DFT results

quartz (O2Si) in P3_221, B substitutional on Si next to a Mg substitutional on Si (B_Si–Mg_Si), charge 0, spin 1/2, about C1 symmetry, nucleus: O with 1 O at 1.33 Å and 1 Mg at 2.12 Å, part of the defect and with the most spin / PBEsol on HSE06 geometries / isotropic part of the ¹⁷O hyperfine tensor: -22.2 MHz / anisotropic ¹⁷O hyperfine coupling constant b (A∥ = a + 2b): -99.7 MHz / ¹⁷O nuclear quadrupole coupling e²Qq/h: 16.4 MHz / Voronoi spin population of the atom: 0.592 electrons